Sc2AuGe2 in P4/mbm was studied in r2SCAN meta-GGA, where its interband ε2 (0.5 eV) equals 23, its interband ε2 (0.75 eV) equals 26, its interband ε2 (1 eV) equals 22, its interband ε2 (1.25 eV) equals 23, its interband ε2 (1.5 eV) equals 20 and its interband ε2 (2 eV) equals 21. tetragonal Sr2Pd3CuGe4 in P-4m2, No. 115 was studied in r2SCAN meta-GGA, where its interband ε2 (3 eV) equals 11 and its interband ε2 (5 eV) equals 6.3. orthorhombic YMg4Ag in Pmma, No. 51 was studied in r2SCAN meta-GGA, where its interband ε2 (3 eV) equals 7.6 and its interband ε2 (5 eV) equals 3.0. cubic LaYZnGa in F-43m, No. 216 was studied in r2SCAN meta-GGA, where its interband ε2 (3 eV) equals 12 and its interband ε2 (5 eV) equals 5.9. Within r2SCAN meta-GGA, Fe3Al in P2/m is found to have an interband ε2 (3 eV) of 13 and an interband ε2 (5 eV) of 6.6. cubic Sc4RhIn12 in Im-3m, No. 229 was studied in r2SCAN meta-GGA, where its interband ε2 (3 eV) equals 16 and its interband ε2 (5 eV) equals 7.2. tetragonal BaMg6Si2 in P4/mmm, No. 123 was studied in r2SCAN meta-GGA, where its interband ε2 (0.5 eV) equals 38, its interband ε2 (0.75 eV) equals 32, its interband ε2 (1 eV) equals 31, its interband ε2 (1.25 eV) equals 25, its interband ε2 (1.5 eV) equals 28 and its interband ε2 (2 eV) equals 26. Within r2SCAN meta-GGA, orthorhombic RhAsO4 in Cmmm, No. 65 is found to have an interband ε2 (0.5 eV) of 0.19, an interband ε2 (0.75 eV) of 0.12, an interband ε2 (1 eV) of 0.13, an interband ε2 (1.25 eV) of 0.19, an interband ε2 (1.5 eV) of 0.45 and an interband ε2 (2 eV) of 0.72. Within r2SCAN meta-GGA, Ti2Rh3Ga in P-3m1 is found to have an interband ε2 (0.5 eV) of 57, an interband ε2 (0.75 eV) of 31, an interband ε2 (1 eV) of 22, an interband ε2 (1.25 eV) of 22, an interband ε2 (1.5 eV) of 21 and an interband ε2 (2 eV) of 17. Within r2SCAN meta-GGA, tetragonal Mg5PdIn2 in I4/mmm, No. 139 is found to have an interband ε2 (3 eV) of 7.0 and an interband ε2 (5 eV) of 2.1. orthorhombic YAuAl in Pnma, No. 62 was studied in r2SCAN meta-GGA, where its interband ε2 (3 eV) equals 9.1 and its interband ε2 (5 eV) equals 8.3. monoclinic Hf2Zn2Ga in C2/m, No. 12 was studied in r2SCAN meta-GGA, where its interband ε2 (3 eV) equals 12 and its interband ε2 (5 eV) equals 12. Mg2Cu3Ga2 in C2/m was studied in r2SCAN meta-GGA, where its interband ε2 (0.5 eV) equals 62, its interband ε2 (0.75 eV) equals 59, its interband ε2 (1 eV) equals 32, its interband ε2 (1.25 eV) equals 25, its interband ε2 (1.5 eV) equals 28 and its interband ε2 (2 eV) equals 28. Within r2SCAN meta-GGA, cubic Cu3Ti4O12 in Im-3, No. 204 is found to have an interband ε2 (0.5 eV) of 0.00, an interband ε2 (0.75 eV) of 0.00, an interband ε2 (1 eV) of 0.34, an interband ε2 (1.25 eV) of 1.5, an interband ε2 (1.5 eV) of 3.6 and an interband ε2 (2 eV) of 5.3. orthorhombic YPtAl3 in Pnma, No. 62 was studied in r2SCAN meta-GGA, where its interband ε2 (0.5 eV) equals 63, its interband ε2 (0.75 eV) equals 40, its interband ε2 (1 eV) equals 25, its interband ε2 (1.25 eV) equals 20, its interband ε2 (1.5 eV) equals 20 and its interband ε2 (2 eV) equals 20. L21 DyCu2In was studied in r2SCAN meta-GGA, where its interband ε2 (0.5 eV) equals 16, its interband ε2 (0.75 eV) equals 21, its interband ε2 (1 eV) equals 27, its interband ε2 (1.25 eV) equals 23, its interband ε2 (1.5 eV) equals 19 and its interband ε2 (2 eV) equals 16. CoAuAl2 in P4/mmm was studied in r2SCAN meta-GGA, where its interband ε2 (0.5 eV) equals 21, its interband ε2 (0.75 eV) equals 17, its interband ε2 (1 eV) equals 16, its interband ε2 (1.25 eV) equals 21, its interband ε2 (1.5 eV) equals 23 and its interband ε2 (2 eV) equals 19. Within r2SCAN meta-GGA, tetragonal LaNiRhGaSb in P4/nmm, No. 129 is found to have an interband ε2 (0.5 eV) of 42, an interband ε2 (0.75 eV) of 48, an interband ε2 (1 eV) of 30, an interband ε2 (1.25 eV) of 19, an interband ε2 (1.5 eV) of 18 and an interband ε2 (2 eV) of 17. trigonal Fe2Si3 in P-3m1, No. 164 was studied in r2SCAN meta-GGA, where its interband ε2 (0.5 eV) equals 36, its interband ε2 (0.75 eV) equals 25, its interband ε2 (1 eV) equals 19, its interband ε2 (1.25 eV) equals 16, its interband ε2 (1.5 eV) equals 14 and its interband ε2 (2 eV) equals 10. Within r2SCAN meta-GGA, orthorhombic Tm2ReB6 in Pbam, No. 55 is found to have an interband ε2 (0.5 eV) of 21, an interband ε2 (0.75 eV) of 22, an interband ε2 (1 eV) of 20, an interband ε2 (1.25 eV) of 17, an interband ε2 (1.5 eV) of 12 and an interband ε2 (2 eV) of 12. Within r2SCAN meta-GGA, cubic TiRhPdCu in F-43m, No. 216 is found to have an interband ε2 (0.5 eV) of 55, an interband ε2 (0.75 eV) of 53, an interband ε2 (1 eV) of 45, an interband ε2 (1.25 eV) of 38, an interband ε2 (1.5 eV) of 30 and an interband ε2 (2 eV) of 19. tetragonal Pd7InSb2P2 in I4/mmm, No. 139 was studied in r2SCAN meta-GGA, where its interband ε2 (0.5 eV) equals 67, its interband ε2 (0.75 eV) equals 44, its interband ε2 (1 eV) equals 42, its interband ε2 (1.25 eV) equals 42, its interband ε2 (1.5 eV) equals 41 and its interband ε2 (2 eV) equals 22. orthorhombic Mg6PdCu2 in Immm, No. 71 was studied in r2SCAN meta-GGA, where its interband ε2 (0.5 eV) equals 119, its interband ε2 (0.75 eV) equals 94, its interband ε2 (1 eV) equals 51, its interband ε2 (1.25 eV) equals 29, its interband ε2 (1.5 eV) equals 23 and its interband ε2 (2 eV) equals 12. orthorhombic Ti3O in Cmmm, No. 65 was studied in r2SCAN meta-GGA, where its interband ε2 (3 eV) equals 16 and its interband ε2 (5 eV) equals 8.1. Within r2SCAN+U, trigonal NiMn2O6 in P-31m, No. 162 is found to have an interband ε2 (3 eV) of 4.4 and an interband ε2 (5 eV) of 9.2. Within r2SCAN meta-GGA, monoclinic PdGeBi in C2/m, No. 12 is found to have an interband ε2 (3 eV) of 13 and an interband ε2 (5 eV) of 7.4. Within r2SCAN meta-GGA, ZrPtAl in Pnma is found to have an interband ε2 (0.5 eV) of 53, an interband ε2 (0.75 eV) of 45, an interband ε2 (1 eV) of 37, an interband ε2 (1.25 eV) of 35, an interband ε2 (1.5 eV) of 25 and an interband ε2 (2 eV) of 17. Within r2SCAN meta-GGA, cubic VNi4Pt in F-43m, No. 216 is found to have an interband ε2 (3 eV) of 16 and an interband ε2 (5 eV) of 6.2. cubic PdCr2Se4 in Fd-3m, No. 227 was studied in r2SCAN meta-GGA, where its interband ε2 (0.5 eV) equals 49, its interband ε2 (0.75 eV) equals 21, its interband ε2 (1 eV) equals 8.3, its interband ε2 (1.25 eV) equals 7.1, its interband ε2 (1.5 eV) equals 5.8 and its interband ε2 (2 eV) equals 7.5. tetragonal NbCuGa in I4/mmm, No. 139 was studied in r2SCAN meta-GGA, where its interband ε2 (3 eV) equals 19 and its interband ε2 (5 eV) equals 8.1. trigonal Mg6In3Al in P-3m1, No. 164 was studied in r2SCAN meta-GGA, where its interband ε2 (0.5 eV) equals 92, its interband ε2 (0.75 eV) equals 47, its interband ε2 (1 eV) equals 60, its interband ε2 (1.25 eV) equals 45, its interband ε2 (1.5 eV) equals 28 and its interband ε2 (2 eV) equals 13. Within r2SCAN meta-GGA, YCo2As2 in P4/nmm is found to have an interband ε2 (3 eV) of 12 and an interband ε2 (5 eV) of 11.